| compound | space group | case | method | remark | result |
|---|---|---|---|---|---|
| chalcopyrite ZnSnAs2 | I-42d | -2.4% uniaxial strain along [001], other dimensions held | vdW-DF2 | doubtful: differences from other cells or methods may come from unequal k-meshes, smearings or other settings | lowest q = 0 optical phonon frequency ν_opt (minus sign if imaginary) 52.72 cm⁻¹ |
| LuScHf2Ge8 | Cm | - | BEEF-vdW | - | V/N 18.8 Å^3/atom |
| InGaAl2N3As | Pm | - | WC | - | density of states within about 0.2 eV of the Fermi energy 0.127 states/eV per atom |
| aluminium monoxycarbide | R-3m | (11-20) plane strained biaxially by +3%, remaining dimensions unchanged | r2SCAN | - | strain energy per atom 25.43 meV per atom; average of the two in-plane principal stresses (tension taken as positive) 12.68 GPa |
| In2Al3GaAs4P2 | Cm | at 1 GPa | HSE06 | without LO-TO splitting | highest phonon wavenumber at q = 0 (without LO–TO splitting) 394 cm⁻¹ |
| Pb4Zr3O10 | I4/mmm | lattice fixed to that of Ba4Zr3O10 | PBEsol | - | lowest q = 0 optical phonon frequency ν_opt (minus sign if imaginary) -123.6 cm⁻¹ |
| TiMo2Mn | F-43m | - | HSE06 | without LO-TO splitting | highest phonon wavenumber at q = 0 (without LO–TO splitting) 295 cm⁻¹ |
| SrAuCuGe2 | I-4m2 | - | LDA | - | bulk modulus B_0 91 GPa |